Calculated properties

rutile TiO2 [P42/mnm], Zn on Ti's site, charge -1, spin 1/2, about Cs symmetry, nucleus: Ti with 6 O at 1.83 to 2.09 Å, 2.09 Å from the atom with the most spin by PBEsol on HSE06 geometries (remark: this charge is never the stable one) -> isotropic part of the ⁴⁷Ti hyperfine tensor 2.18 MHz, A_dip(⁴⁷Ti) (A∥ = A_iso + 2A_dip) -0.12 MHz, CQ(⁴⁷Ti) -19.1 MHz, Voronoi spin population of the atom -0.017 electrons